Computed values

Task: estimate the PET-OMAD-S (machine-learned potential) result for MgPtNiIn [F-43m] (+1% uniaxial strain along [111]).
Answer: volume 15.5 Å³ per atom

Q: What does HSE06+D3(BJ) give for SbAs [Pmma] (Pmma order with 67% unlike pairs) (remark: doubtful: it includes the strain energy of another functional's geometry)?
A: The energy relative to the Imm2 order is 58.70 meV/atom.

Task: estimate the PBEsol result for Ba2LiAg3Sn4 [P-4m2].
Answer: energy of formation -0.45 eV per atom

Q: What does PBEsol give for Bi2CuAgO4 [P-6m2]?
A: The bulk modulus is 103 GPa.

Q: What does r2SCAN give for Ru<sub>2</sub>NiCu<sub>5</sub> [C2/m] (at 5 GPa)?
A: The longest distance from Ni to its first shell of neighbours is 2.960 Å and the change in volume is -2.316 %.

Task: estimate the PBEsol result for Ba<sub>2</sub>OsP<sub>2</sub> [I4/mmm] (at 3 GPa).
Answer: net moment 0.05 μB per atom

Q: What does optPBE-vdW give for SrCoPdO<sub>6</sub> [P-31m] (+1% uniaxial strain along [0001]) (remark: doubtful: a missing or small moment may come from starting with too little spin, or none)?
A: The density of states within about 0.4 eV of the Fermi level is 0.698 states/eV per atom and the spin polarisation near the Fermi level is -20.59 %.

Task: estimate the r2SCAN result for CaZnGe [P6<sub>3</sub>/mmc].
Answer: lattice constant a 4.262 Å, lattice constant c 8.275 Å, density 4.544 g/cm³ and mean distance to the nearest neighbour 2.712 Å

Q: What does r2SCAN give for SnSiGe<sub>2</sub> [Pmc2<sub>1</sub>]?
A: The volume is 24.7 Å³ per atom.

Q: What does r2SCAN give for Ti<sub>4</sub>InN<sub>2</sub>S [P-6m2] (+2.4% biaxial strain in the (11-20) plane)?
A: The volume is 13.7 Å³ per atom.

Q: What does r2SCAN give for CoRuP2 [P21/m] (+1% uniaxial strain along [010], other dimensions held)?
A: The mean distance to the nearest neighbour is 2.264 Å, the shortest distance from Co to its first shell of neighbours is 2.231 Å and the longest distance from Co to its first shell of neighbours is 2.925 Å.

Task: estimate the rev-vdW-DF2 result for Sn<sub>2</sub>ZnO<sub>2</sub>Cl<sub>2</sub> [C2/m].
Answer: calculated smallest direct gap 2.334 eV

Task: estimate the AM05 result for Ag<sub>3</sub>CuSn<sub>2</sub> [Amm2].
Answer: calculated band gap 0.00 eV

Q: What does WC give for Ge<sub>3</sub>Si<sub>5</sub> [Fmm2] (remark: doubtful: it includes the strain energy of another functional's geometry)?
A: The energy of formation is 0.01 eV per atom.

Q: What does HSE06 give for B3Al4As6Bi [Imm2]?
A: The density of states within about 0.4 eV of the Fermi level is 0.081 states/eV per atom.

Task: estimate the PBEsol+SOC result for ScAl<sub>6</sub>GaN<sub>8</sub> [P3m1] (+1.2% uniaxial strain along [0001]).
Answer: calculated smallest direct gap 2.923 eV

Task: estimate the r2SCAN+D3(BJ) result for Sn<sub>3</sub>S<sub>2</sub>Se<sub>2</sub>Te<sub>2</sub> [P-3m1] (P3m1 order with 17% unlike pairs).
Answer: energy of formation -0.33 eV per atom

Q: What does MEAM (force field) give for VPd3 [Pm-3m] (remark: without LO-TO splitting)?
A: The top optical phonon is 256 cm⁻¹.

Task: estimate the B3PW91 result for PbBPO5 [P3121] (+1.2% biaxial strain in the (10-10) plane).
Answer: onset of strong absorption (10 per μm) 6.656 eV, reflectance at 589 nm 8.041 %, refractive index at 589 nm 1.792, extinction coefficient at 589 nm 0.000, refractive index at 193 nm 2.270 and extinction coefficient at 193 nm 0.019

Q: What does HSE06+D3 give for CClN [I4mm] (at 6 GPa)?
A: The lattice constant a is 4.357 Å, the lattice constant c is 5.397 Å, the density is 1.993 g/cm³, the mean distance to the nearest neighbour is 1.299 Å, the shortest distance from Cl to its first shell of neighbours is 1.589 Å and the longest distance from Cl to its first shell of neighbours is 1.589 Å.

Q: What does vdW-DF3-opt2 give for Hf<sub>5</sub>Ga<sub>4</sub> [P6<sub>3</sub>/mcm]?
A: The energy of formation is -0.46 eV per atom.

Q: What does PET-OMat-S (machine-learned potential) give for Ba<sub>2</sub>Mg<sub>2</sub>Sb<sub>3</sub> [C2/m]?
A: The energy of formation is -0.82 eV per atom.

Q: What does PET-MAD-S 1.6 (machine-learned potential) give for Ba2ZrTiN4 [P4mm]?
A: The shear modulus (Hill average) is 49.88 GPa, the Young's modulus (Hill average) is 129.1 GPa, the elastic constant C11 is 168.0 GPa, the elastic constant C12 is 123.4 GPa, the elastic constant C13 is 64.11 GPa and the elastic constant C33 is 130.4 GPa.

Q: What does rev-vdW-DF2 give for CaGeCl4 [C2/m]?
A: The mean electron mass is 0.68 electron masses.

Q: What does PBEsol give for Ni<sub>7</sub>Sn [Fm-3m]?
A: The lattice constant a is 7.157 Å, the density is 9.595 g/cm³, the mean distance to the nearest neighbour is 2.530 Å, the shortest distance from Sn to its first shell of neighbours is 2.530 Å and the longest distance from Sn to its first shell of neighbours is 2.530 Å.

Task: estimate the SevenNet-l3i5 (machine-learned potential) result for Zn7Cu [Fmmm].
Answer: volume 14.5 Å³ per atom

Q: What does r2SCAN give for TiMoGe [Pnma] (at 5 GPa)?
A: The density of states within about 0.4 eV of the Fermi level is 0.486 states/eV per atom.

Q: What does r2SCAN give for VFeCo<sub>6</sub> [P-6m2] (remark: doubtful)?
A: The calculated band gap is 0.00 eV.

Task: estimate the SevenNet-l3i5 (machine-learned potential) result for Al2B3P4As [R3m].
Answer: elastic constant C44 46.38 GPa, Poisson's ratio (Hill average) 0.276, Vickers hardness (empirical estimate) 8.328 GPa, longitudinal speed of sound in a polycrystal 7.532 km/s, transverse speed of sound in a polycrystal 4.190 km/s and elastic Debye temperature 562.3 K

Q: What does LDA give for Pb2As2S3Po2 [P-3m1]?
A: The elastic constant C44 is 24.59 GPa and the Poisson's ratio (Hill average) is 0.275.

Q: What does CHGNet 0.3.0 (machine-learned potential) give for Ag<sub>2</sub>InSbSe<sub>4</sub> [I-4m2] (+0.5% biaxial strain in the (001) plane)?
A: The volume is 23.8 Å³ per atom.

Q: What does EAM (force field) give for Ag<sub>7</sub>Cu<sub>3</sub> [C2/m]?
A: The volume is 15.8 Å³ per atom.